Calculated properties

crystal  symmetry  system  method  theoretical bandgap [eV]
Mg3CrN4  C2/m  -  B3PW91  2.63
AuBi  -  (001) thin film, ≈12 Å thick, Au → Ag substitution at the outermost Au sites  HSE06 hybrid DFT  0.00
RbSr2TaO5  Immm  -  HSE03+SOC  4.64
CoPdNi4(11-20) surface  P3m1  film 3.8 angstroms in thickness  r2SCAN meta-GGA  0.00
V5SeS3  Cm  -  HSE06 hybrid DFT  0.00
BiTeS  C2/m  -  PBEsol+D3  0.00
Sb4STe5  Cm  -  GW (G₀W₀@r2SCAN)  0.34
TiTa8  I4/mmm  -  HSE06 hybrid DFT  0.00